Simulation summary

With HSE06 on r²SCAN+rVV10 geometries, we obtain for a slab model of the orthorhombic Pca21 HfO2 (001) surface (free-standing, 3 cation layers) (uncapped clean surfaces, c-axis polar) (remark: not checked against measurements; includes the effect of the field from its faces' net charge; it may have no barrier to the lower form; only metastable) a surface excess energy per unit area relative to the parent crystal, averaged over both sides of 2.269 J m⁻² and an energy with respect to the bulk monoclinic (P21/c) phase of 1309.5 meV per cation. With r²SCAN+rVV10, we obtain for a slab model of the orthorhombic Pca21 Hf0.5Zr0.5O2 (011) surface (free-standing, 8 cation layers) ([001] polar axis, Hf and Zr on alternating atomic planes, H2O adsorbed on both surfaces at 5 per 37 Å² each) (remark: not checked against measurements; includes the effect of the field from its faces' net charge) a slab energy in excess of the bulk crystal and free H2O at 0 K, divided by the total area of both surfaces of -0.634 J m⁻² and a ΔE vs. bulk m-phase (P21/c) and free H2O at 0 K of -146.6 meV per cation. Calculations on a T-phase (P42/nmc) ZrO2 (001) film with 6 layers of metal ions and vacuum on both sides (Miller indices referred to a 3.6 × 3.6 × 5.2 Å cell, 1 HF adsorbed per 26 Å² surface cell on each side) with PBEsol on r²SCAN+rVV10 geometries (remark: not checked against measurements; the film left that phase as it relaxed, and what it became depends on the search) yield a slab energy in excess of the bulk crystal and free HF at 0 K, divided by the total area of both surfaces of -0.033 J m⁻², a ΔE vs. bulk m-phase (P21/c) and free HF at 0 K of 69.8 meV per cation and an integral adsorption energy per HF, starting from the uncovered film (negative for exothermic uptake) of -2.237 eV.